According to GGA-PBEsol, CaMgTi₄O₈ (Amm2) has a N(E) within ~0.4 eV of E_F of 0.415 states/eV per atom.
According to r²SCAN+D3(BJ)-ATM+SOC, ordered Mg₀.₅Cd₀.₅Zn₂Rh₄Ge (I4/mmm) has a N(E) within ~0.4 eV of E_F of 0.319 states/eV per atom.